DFT results

## aqueous [WOCl2(OH)3]²⁻, octahedral, doublet
B3LYP-D4/C-PCM with no outer waters results
W-Cl distance: 2.565 Å
W–O(oxo) bond distance: 1.755 Å
shortest W–OH bond length: 1.984 Å
longest W–OH bond length: 2.036 Å

## reaction HF + [SiF3(BH3)]⁻ = SiF4 + [BH4]⁻ (aqueous, as written), undissociated solutes at 1 mol L⁻¹ in pure water, no explicit solvent molecules
ωB97M-V/SMD//B3LYP-D4 results
remark: checked against only a few measurements; the continuum hydrates HF too weakly; continuum solvation is poor at so high a charge
free-energy change ΔG from reactants to products at 25 °C: -61.2 kJ mol⁻¹
Eel(products) − Eel(reactants): -56.2 kJ mol⁻¹